{"formula": "K1 Li1 Nb2 O6", "sg": "R3, rhombohedral", "xc": "mBEEF", "remark": "doubtful: the cell and its end members may not have kept one structure", "E_mix (ref. LiNbO₃ and KNbO₃, both R3c) [meV atom⁻¹]": 49.99}
{"formula": "Ca1 Mg3 Zn1", "sg": "P2₁/m, monoclinic", "xc": "HSEsol", "calculated electronic band gap [eV]": 0.00}
{"formula": "As2 Bi1 La4 Se1", "sg": "P2/m, monoclinic", "case": "Mn dopant on a Bi site (MnBi), 1/4 substitution", "xc": "hybrid DFT (HSE06)", "remark": "doubtful: it includes the strain energy of another functional's geometry", "ΔE_sub [eV]": 4.04}
{"formula": "Al2 N1 P1 (110)", "sg": "Pmc2₁, orthorhombic", "case": "d_slab = 12.0 Å", "xc": "DFT (r2SCAN)", "calculated smallest direct gap [eV]": 2.016}
{"formula": "Ir5 Ta1 (100)", "sg": "Cmmm, orthorhombic", "case": "d_slab = 7.7 Å", "xc": "DFT (r2SCAN)", "calculated electronic band gap [eV]": 0.00}
{"formula": "Ir3 La2 Ni1 P4", "sg": "P4̄m2, tetragonal", "xc": "PBEsol+DMFT", "max. long-lived d moment (PM state) [Bohr magnetons]": 0.117, "maximum short-time (τ = 0) d-shell moment [Bohr magnetons]": 0.996}
{"formula": "FePt4Ni3", "sg": "I4/mmm", "case": "(100) surface, 3.8 Å film", "xc": "HSEsol", "N(E) within ~0.2 eV of EF [states/eV per atom]": 0.412, "max. atomic spin moment ms [Bohr magnetons]": 3.742}
{"formula": "Al5 Cu1 Ir4", "sg": "P4/mmm, tetragonal", "xc": "vdW-DF-C09", "N(E) within ~0.2 eV of EF [states/eV per atom]": 0.197}
{"formula": "Co3PdNi", "sg": "Cmcm", "case": "(001) surface, 4.0 Å film", "xc": "DFT (r2SCAN)", "total magnetic moment per atom [Bohr magnetons per atom]": 1.39}
{"formula": "La7 Ni16", "sg": "Fmm2, orthorhombic", "case": "Pd dopant on a Ni site (PdNi) (6-fold site), 1/32 substitution", "xc": "DFT (r2SCAN)", "ΔE_sub [eV]": -0.74}
{"formula": "As8 Ga3 In5", "sg": "P3m1, trigonal", "case": "neutral As-on-Ga antisite (AsGa), 32 atoms/cell", "xc": "DFT (r2SCAN)", "mean outward relaxation of the nearest neighbours around the defect [Å]": 0.102, "largest displacement magnitude among host-lattice atoms [Å]": 0.259}
{"formula": "Y3PtIn5", "sg": "P-62m", "xc": "DFT-PBEsol", "bulk modulus B0 [GPa]": 81}